{"compound": "amorphous Ga-Zn oxide (Ga:Zn = 1:5)", "system": "O atom (bonded to 1 Ga and 3 Zn; to 1 Ga and 2 Zn without the defect; 3.48 Å from the defect) at interstitial H (charge +1; as a hydroxyl; nearest metals Zn at 2.4 Å, Zn at 2.5 Å, Zn at 2.6 Å, Zn at 2.6 Å and Ga at 2.8 Å)", "method": "HSE06 on r²SCAN geometries", "remark": "such values missed their lab check; a learned potential made the glass", "quadrupole coupling C_Q of ¹⁷O [MHz]": -1.73}
{"compound": "a-Ga-Zn-O (cation ratio Ga:Zn = 5:1)", "system": "O atom (bonded to 3 Ga; 3.09 Å from the defect) at an O vacancy (charge 0; the missing O was bonded to 2 Ga and 1 Zn; nearest metals Ga at 1.6 Å, Ga at 1.6 Å, Zn at 2.3 Å, Ga at 2.9 Å and Ga at 3.2 Å)", "method": "r²SCAN", "remark": "such values missed their lab check; a learned potential made the glass", "quadrupole coupling C_Q of ¹⁷O [MHz]": 5.44, "field-gradient asymmetry η": 0.73}